[transition-state theory with Eckart tunneling on ωB97M-V//ωB97X-D3(BJ)] gas-phase oxidative addition Mo(CH2CHCH2)Cp(CO) + SiH2Cl2 → MoH(CH2CHCH2)(SiHCl2)Cp(CO) (remark: this method missed its lab check on rates; may be far slower at low pressure): base-10 logarithm of the limiting high-pressure rate constant k∞ in cm³ molecule⁻¹ s⁻¹ at 100 °C = -17.0, base-10 logarithm of the limiting high-pressure rate constant k∞ in cm³ molecule⁻¹ s⁻¹ at 200 °C = -16.7, base-10 logarithm of the limiting high-pressure rate constant k∞ in cm³ molecule⁻¹ s⁻¹ at 300 °C = -16.5, base-10 logarithm of the limiting high-pressure rate constant k∞ in cm³ molecule⁻¹ s⁻¹ at 400 °C = -16.3
[PBE0-D3(BJ)//ωB97X-D3(BJ)] gas-phase dissociative electron attachment e⁻ + Mo(CO)(CNMe) → Mo(CO)⁻ + CNMe, CNMe: methyl isocyanide (remark: not checked against measurements; a ground state's spin is unsure): thermochemical onset at 0 K = 1.11 eV
[LDA] polar orthorhombic (Pca21) Hf0.5Zr0.5O2 with La on 6.25% of the cation sites and Ta on 6.25% of the cation sites, stress-free, one quasi-random Hf14Zr14La2Ta2O64 cell, lowest unconstrained path found for polarization reversal in 32 formula units (remark: not checked against measurements): polarization switching barrier = 30.6 meV per formula unit
[HSE06] zinc-blende indium monophosphide, diffusion of phosphorus-site arsenic via phosphorus vacancies, path: the lowest for long-range travel, charge +1: diffusion barrier = 2.47 eV
[ωB97X-D3(BJ)] reactant complex of the gas-phase reaction Hf(CH3O)3Cp + HOSiH2OSiH2OH → Hf(OSiH2OSiH2OH)(CH3O)2Cp + CH3OH, singlet; second reactant: a molecular model of a pair of neighbouring silanols; surface modeled: silica: H–O separation for the bond created by the reaction = 3.03 Å, bond order (Mayer) of the H–O bond formed on going from reactants to products = 0.00
[scalar-relativistic MP2] isolated neutral Al–Mo diatomic system, most stable electronic state found, E = 0 for the dissociated atoms (remark: not checked against measurements; less sure, as one determinant describes the pair poorly): potential energy of interaction with the atoms 0.9 Å apart = 156.8 eV
[r2SCAN-D4//ωB97X-D3(BJ)] gas-phase dissociative ionization e⁻ + InEtCl → InCl + C2H5⁺ + 2 e⁻ (remark: not checked against measurements): thermochemical onset at 0 K = 8.72 eV
[harmonic transition-state theory on RPBE//rev-vdW-DF2] *CHNH → *HCN + *H over Mo(111): log10 of the rate constant of the forward reaction in s⁻¹ at 200 °C = 4.4, log10 of the rate constant of the forward reaction in s⁻¹ at 300 °C = 5.9, log10 of the rate constant of the forward reaction in s⁻¹ at 400 °C = 7.0, log10 of the reverse rate constant in s⁻¹ at 300 °C, per site at unit coverages = -0.9
[HSE06+D3(BJ)] an O vacancy near the interface of amorphous HfO2 on monolayer WS2, 4.2 Å into the amorphous HfO2 from interface 1, at a site bonded to 3 Hf (remark: one site in one model; shallow levels aren't counted; a lower structure may be missing): stable charge state q for all Fermi levels in the gap of the WS2 monolayer = 2 e
[r2SCAN + Boltzmann transport with a constant mean free path] ZrIr3B4 in P63/m, after r2SCAN structural relaxation (remark: not checked against measurements): transverse orbital magnetoresistance ratio averaged over three axes for field times mean free path of 100 T nm = 0.81 %, transverse orbital magnetoresistance ratio averaged over three axes for field times mean free path of 1000 T nm = 31 %, longitudinal orbital MR ratio [ρ(B) − ρ(0)]/ρ(0) at Bℓ = 100 T nm, three-axis mean = 0.50 %, longitudinal orbital MR ratio [ρ(B) − ρ(0)]/ρ(0) at Bℓ = 1000 T nm, three-axis mean = 19 %
[PBEsol ΔSCF on r2SCAN+rVV10 geometries] amorphous SiO2 surface at a coverage of 4.1 Si-CH3 groups per nm², C atom (in a molecule with no bond to the surface; bonded to H and 2 N; C-N 1.32 to 1.36 Å) of intact adsorbed 1,2,4-triazole, adsorbed at a surface density of 0.69 × 10¹⁴ per cm² (remark: not checked against measurements; one small patch, and a learned potential made the glass): core-level C 1s binding-energy shift (relative to C bonded to H and 2 N in gaseous triazole, 1.32 and 1.36 Å from its heavy neighbours) = -1.72 eV
[rev-vdW-DF2] Si2H6(a) → SiH3SiH2(a) + H(a) step on the C49-TiSi2(021) slab terminated by Si (bulk cell with a < c < b) (remark: this method missed its lab check): activation energy from the adsorbed reactant = 0.08 eV, transition-state level on the energy profile, with the gas-phase reactant as zero = -0.30 eV
[r2SCAN] CsCl-type NiAl(110)/3.4 C atoms per nm²/CsCl-type NiAl(110) junction, stacking from bottom to top, close-packed rows parallel (remark: an idealized interface): Q_Bader/A of the C = -2.7 e/nm²
[r2SCAN] TaN in P-6m2, interstitial Si (remark: not checked against measurements; it pushes an atom of N off its site): E_sol(Si) vs. bulk Si = 8.94 eV
[RPBE on r2SCAN+rVV10 geometries] Mo adatom on freestanding perfect graphene, biaxially stretched by 2% (remark: not checked against measurements; assumes that the spin changes freely): barrier to cross the sheet from its landing position = 6.13 eV
[ωB97M-V/C-PCM//B3LYP-D4] H3O⁺-mediated hydrolysis of the Si–O bond of the SiO_xN_y model cluster Si(NHSiH3)(OSiH3)(OH)-OSiH3 in water, 1 M etchant, 3 more waters treated explicitly, associative channel (remark: this method missed its lab check; the change with temperature is unreliable): per-bond log10 TST rate (rate in s⁻¹) for 1 M etchant at T = 80 °C = 3.4, per-bond log10 TST rate (rate in s⁻¹) for 1 M etchant at T = 160 °C = 3.1
[LAK ΔSCF on r2SCAN geometries] non-crystalline In-Zn oxide of metal composition In:Zn = 1:3, Zn atom (neighbours O at 1.94, 1.98 and 2.01 Å; H at 1.64 Å; nearest metal Zn at 2.90 Å; 1.64 Å from the defect) at an O vacancy holding one H (charge +1; as H on metal; the missing O was bonded to 2 In and 1 Zn; nearest metals Zn at 1.8 Å, In at 2.1 Å, Zn at 2.7 Å, In at 2.7 Å and Zn at 2.9 Å) (remark: not checked against measurements; a learned potential made the glass; includes a lasting rearrangement of the glass; without the cell's charged background, about 0.2 eV higher per unit of positive charge): zinc 2p core-level binding energy minus its mean value in the film without defects = 0.11 eV
[RPBE//rev-vdW-DF2] surface reaction Mo(NH)Cl3(ads) → MoNCl3(ads) + H(ads) on the Mo/N-terminated (001) plane of β-Mo2N (remark: the program warned about an electronic state): activation energy from the adsorbed reactant = 1.06 eV
[r2SCAN] a-InGaZnO (In:Ga:Zn = 1:3:2), O atom (bonded to 1 In and 2 Ga; 2.46 Å from the defect) at an O vacancy (charge 0; the missing O was bonded to 2 In and 1 Ga; nearest metals In at 1.6 Å, Ga at 1.9 Å, In at 2.0 Å, Ga at 3.2 Å and Ga at 3.2 Å) (remark: such values missed their lab check; a learned potential made the glass): ¹⁷O quadrupole coupling C_Q (eQV_zz/h) = 5.47 MHz, asymmetry ηQ of the quadrupole coupling tensor = 0.64
[HSE06 on r2SCAN geometries] amorphous In2O3, O atom (bonded to 4 In at 2.10 to 2.39 Å), defect-free, quenched sample 3 (remark: such values missed their lab check; a learned potential made the glass): ¹⁷O quadrupole coupling C_Q (eQV_zz/h) = 2.93 MHz
[harmonic transition-state theory on rev-vdW-DF2] reaction of adsorbed NH2 with adsorbed O to form adsorbed NH and adsorbed OH on the Al-terminated (110) facet of Al3Ti (remark: this method missed its lab check on barriers): log10 k_fwd (s⁻¹ per site, unit coverages) at 200 °C = 5.5, log10 k_fwd (s⁻¹ per site, unit coverages) at 300 °C = 6.7, log10 k_fwd (s⁻¹ per site, unit coverages) at 400 °C = 7.6, log10 of the reverse rate constant in s⁻¹ at 300 °C, per site at unit coverages = 11.1
[r2SCAN+rVV10] one Ar atom on free-standing monolayer h-BN with a ten-atom hole (two fused rings) whose 8 rim atoms each carry one H, permeation TS, relaxed defect asymmetric about the sheet plane, one side designated upper (remark: within the noise): real wavenumber along the path with the sheet held still = 47 cm-1
[RPA@PBEsol//r2SCAN+rVV10] NH3 on am-InGaZnO4 with a surface OH concentration of 6.9×10¹⁴ cm⁻², molecular adsorbate, areal density 0.86 nm⁻² (remark: not checked against measurements; one small patch, and a learned potential made the glass; the surface is metastable, as it has a lower form): E_ads (negative for stable adsorption) = -0.84 eV
[r2SCAN] beta-gallium sesquioxide in C2/m, hydrogen–calcium defect pair (H_{i}–Ca_{Ga}), charge 0, at a 6-fold site of Ga, C1 symmetry, local vibrational mode: the 2nd highest of 3, a bend or wag of H across its bond to O: H→D isotope shift of the defect's harmonic vibrational frequency = -364.2 cm-1, harmonic H/D frequency ratio with the defect's H replaced by D = 1.383, harmonic isotopic shift on replacing ¹⁶O with ¹⁸O at a site 1.00 Å from the defect's H = -2.1 cm-1
[LAK on r2SCAN geometries] amorphous In-Ga-Zn oxide (In:Ga:Zn = 1:4:1), O atom (bonded to 1 In, 2 Ga and 1 Zn at 1.94 to 2.28 Å), defect-free, quenched sample 2 (remark: such values missed their lab check; a learned potential made the glass): ¹⁷O quadrupole coupling C_Q (eQV_zz/h) = 2.06 MHz
[r2SCAN+rVV10] H2Se on the Ru(0001) surface covered by one monolayer of H occupying fcc threefold hollows, molecular adsorbate, areal density 0.99 nm⁻²: adsorbate charge state from Bader charge analysis (net charge, electron gain negative) = 0.01 e, adsorption-induced work function change = -0.19 eV
[PBEsol ΔSCF on r2SCAN geometries] 2H-WS2 in P63/mmc, Cl on S's site next to a vacancy of S, 2H polytype, at the measured lattice, charge +1, atom: W with 4 S at 2.39 Å and 1 Cl at 2.43 Å, 2.4 Å from the defect (remark: such values missed their lab check, which had only other elements; less sure, as charge may have moved towards the hole): W 4f core-electron binding energy shift (ΔCEBE) relative to the pristine lattice = 0.57 eV
[RPBE on rescaled r2SCAN geometries] platinum monosilicide (PtSi) in Pnma, freestanding NW (wire axis ∥ [010], D = 0.46 nm), wire stoichiometry Pt2Si2, 4 atoms in the 1D unit cell (remark: the relaxation wasn't fully converged; functionals differ widely on its moments; its moments gain little, and may vanish with more k-points): density of states at the Fermi level = 0.929 states/(eV atom)
[RPBE on rescaled rev-vdW-DF2 geometries] subsurface interstitial O under the Al-terminated γ-TiAl(110) surface, indices of the four-atom cell, 1.5 O atoms/nm², most stable site 2.15 to 5 Å deep (remark: the same calculation in rev-vdW-DF2 missed its lab check on pure metals): absorption energy E_abs (O from gaseous H2O minus H2, negative values exothermic) = -0.56 eV, energy relative to adsorbed O = 0.92 eV
[a collision-limit estimate on PBE0-D3(BJ)] gas-phase reaction SiMe3(NHiPr) → SiMe3 + NHiPr (remark: not checked against measurements): log10 k∞ (s⁻¹), upper bound, 200 °C = -25.3, log10 k∞ (s⁻¹), upper bound, 300 °C = -17.4, log10 k∞ (s⁻¹), upper bound, 400 °C = -11.9
[r2SCAN] a-InGaZnO (In:Ga:Zn = 4:2:3), In atom (bonded to 6 O; to 5 O without the defect; 2.57 Å from the defect) at interstitial H (charge +1; as a hydroxyl; nearest metals Zn at 2.3 Å, In at 2.6 Å, In at 2.6 Å, Zn at 2.6 Å and In at 3.0 Å) (remark: not checked against measurements; a learned potential made the glass; the structure isn't a minimum in HSE06; includes a lasting rearrangement of the glass; without the cell's charged background, about 0.2 eV higher per unit of positive charge; with the core hole its sign may differ): initial-state contribution to the In 1s binding energy shift from the average over In atoms in the defect-free film = -0.46 eV, In 1s binding energy shift without final-state effects, relative to the same atom in the absence of the defect = -0.12 eV
[HSE06 on r2SCAN geometries] non-crystalline In-Ga oxide of metal composition In:Ga = 1:2, In atom (neighbours O at 2.05, 2.05, 2.07 and 2.16 Å; nearest metal Ga at 3.15 Å; 2.72 Å from the defect) at an O vacancy (charge +1; the missing O was bonded to 2 In and 1 Ga; nearest metals Ga at 1.9 Å, In at 2.7 Å, Ga at 3.0 Å, Ga at 3.2 Å and In at 3.2 Å) (remark: a learned potential made the glass; it may ionize in a larger cell; this form is never the stable one in HSE06): s-channel spin population in the atom's projector augmented-wave sphere = 0.002 electrons, p spin population ρp inside the atom's PAW sphere = 0.000 electrons, d-orbital spin population in the atom's PAW sphere = 0.001 electrons